First-principles data

alpha-aluminium oxide, defect pair of lanthanum substituting for aluminum and carbon substituting for oxygen, lowest-energy structure taken separately for each charge; r²SCAN (remark: the supercell may bias an open shell's anisotropy; not checked against measurements); strain derivative of the defect formation energy, dE_f/dε, for biaxial tension in the (001) plane, q = -1, E$_{F}$ at the VBM -868 meV/%; strain derivative of the defect formation energy for uniaxial stress along [100] (tensile strain positive), charge state -1, E$_{F}$ at the VBM, minimum over defect orientations -332 meV/%; strain coefficient of the formation energy (tension positive) for uniaxial loading along [100] with free lateral relaxation, most positive over orientations, charge -1, Fermi level at E$_{V}$ -286 meV/%
monoclinic gallia, defect pair of tin substituting for gallium and magnesium substituting for gallium, lowest-energy structure taken separately for each charge; DD-r²SCAN (remark: the supercell may bias an open shell's anisotropy; not checked against measurements); strain derivative of the defect formation energy, dE_f/dε, for biaxial tension in the (001) plane, q = +1, E$_{F}$ at the VBM -158 meV/%; formation energy change per unit tensile strain under [100] uniaxial stress, q = +1, E$_{F}$ at the valence band maximum -34 meV/%
rutile GeO2 (space group P42/mnm), Hg on Ge's site, in its lowest form at each charge; r²SCAN (remark: the supercell may bias an open shell's anisotropy; not checked against measurements); strain derivative of the defect formation energy, dE_f/dε, for biaxial tension in the (001) plane, q = -1, E$_{F}$ at the VBM -322 meV/%; formation energy change per unit tensile strain under [100] uniaxial stress, q = -1, E$_{F}$ at the valence band maximum -85 meV/%
alpha-quartz silicon dioxide, defect pair of interstitial copper and zirconium substituting for silicon, lowest-energy structure taken separately for each charge; DD-r²SCAN (remark: the supercell may bias an open shell's anisotropy; not checked against measurements); strain derivative of the defect formation energy, dE_f/dε, for biaxial tension in the (001) plane, q = +2, E$_{F}$ at the VBM -100 meV/%; strain derivative of the defect formation energy for uniaxial stress along [100] (tensile strain positive), charge state +2, E$_{F}$ at the VBM, minimum over defect orientations -149 meV/%; strain coefficient of the formation energy (tension positive) for uniaxial loading along [100] with free lateral relaxation, most positive over orientations, charge +2, Fermi level at E$_{V}$ 44 meV/%